Simulation summary

With r2SCAN, we obtain for an interstitial C atom in Nb$_{3}$B$_{2}$ (P4/mbm) a binding energy E$_{b}$ of one inserted C atom of -1.48 eV, a volume change on inserting one C atom of 8.3 Å3 and a net cell magnetic moment change ΔM for one added C atom of 0.00 Bohr magnetons.